Calculated properties

We ran r²SCAN on HSE06 geometries on an oxygen vacancy defect next to silicon on the aluminum site (Vac_{O}–Si_{Al}) in alpha-aluminum(III) oxide (R-3c) (charge 0, spin 1/2, about C1 symmetry, nucleus: Al with 5 O at 1.87 to 2.05 Å, 3.11 Å from the atom with the most spin) (remark: this charge is never the stable one) and found that its ²⁷Al CQ is 4.91 MHz and its N↑ − N↓ in the atom's Voronoi cell is 0.220 electrons.

We ran DFT-HSE06 on a nitrogen vacancy defect next to carbon on the nitrogen site (Vac_{N}–C_{N}) in aluminium nitride (charge +1, spin 1/2, about Cs symmetry, nucleus: Al with 3 N at 1.83 to 1.85 Å, with the most spin, mean of 2 alike) and found that its ²⁷Al CQ is 23.1 MHz, its asymmetry of the EFG tensor is 0.13, its N↑ − N↓ in the atom's Voronoi cell is 0.198 electrons, its s-orbital spin population in the atom's PAW sphere is 0.006 electrons, its atomic p spin population ρp (PAW sphere) is 0.028 electrons and its atomic d spin population ρd (PAW sphere) is 0.007 electrons.